- WS2 (P63/mmc): GW (G0W0 from PBEsol) calculated energy band gap 1.3 eV [experiment: band gap = 1.35 eV (indirect, bulk)]
- trigonal Al2Cu (P-3m1), uniaxial strain ε = +1.5% along [1-100]: DFT-PBEsol (remark: without LO-TO splitting) highest phonon wavenumber at q = 0 (without LO–TO splitting) 346 cm⁻¹
- cubic Ru (Fm-3m): DFT-PBE density of states N(E) averaged over approximately EF ± 0.2 eV 1.099 states/eV per atom, mean carrier speed at the Fermi energy 6.714 10⁵ m/s, Hill shear modulus 188.0 GPa, Hill-averaged Young's modulus 469.5 GPa, c11 477.5 GPa, c12 228.6 GPa [experiment: Ru (P63/mmc): shear modulus = 168.6 GPa, Young's modulus = 414 GPa (static)]
- AlCl3, 2D slab, in-plane εxx = εyy = +3%: PET-OMat-S (machine-learned potential) (remark: without LO-TO splitting) highest phonon wavenumber at q = 0 (without LO–TO splitting) 450 cm⁻¹
- NaRh3Mn2O8 (R3m): PBE+U average volume per atom 12 Å³/atom
- orthorhombic BaBiO2Cl (Cmcm), (001) in-plane biaxial strain of -2%: PBE+D4 electron effective mass 0.70 m_0
- trigonal GaYAs2 (P3m1): HSE06@PBE calculated direct band gap 0.818 eV
- orthorhombic GeSi2C2Sn (Imm2), (010) in-plane biaxial strain of +0.75%: DFT (LDA) average volume per atom 15 Å³/atom
- hexagonal K6MnO4 (P63mc), AFM stacking of FM (0001) layers: DFT-r2SCAN average volume per atom 19 Å³/atom
- trigonal Y2PTe2Se (P-3m1), in the unit cell of Y2PTe2S: DFT-PBEsol calculated energy band gap 0.0 eV
- cubic BaZrO3 (Pm-3m), uniaxial strain ε = +2.4% along [111]: DFT (LDA) harmonic average of the effective mass of holes over crystal directions 1.202 m_0, ΔE vs. the undeformed cell 5.595 meV/atom, uniaxial stress (tension positive) 5.299 GPa
- triclinic MgP2Mo2O10 (P1): PET-OMat-S (machine-learned potential) average volume per atom 13 Å³/atom
- rhombohedral Co3Pb2S2 (R-3m): SevenNet-l3i5 (machine-learned potential) average volume per atom 17 Å³/atom
- cubic ZnCd3O4 (P-43m), (111) in-plane biaxial strain of +0.5%: PET-OMat-S (machine-learned potential) ΔE vs. the undeformed cell 0.357 meV/atom, mean biaxial stress (tension positive) 0.749 GPa
- cubic CaGa2 (Fd-3m): DFT (LDA) density of states N(E) averaged over approximately EF ± 0.2 eV 0.475 states/eV per atom
- orthorhombic W5Mo2 (Fmmm), (001) in-plane biaxial strain of -3%: DFT-PBE density of states N(E) averaged over approximately EF ± 0.2 eV 0.488 states/eV per atom, ΔE vs. the undeformed cell 53.02 meV/atom, mean biaxial stress (tension positive) -18.30 GPa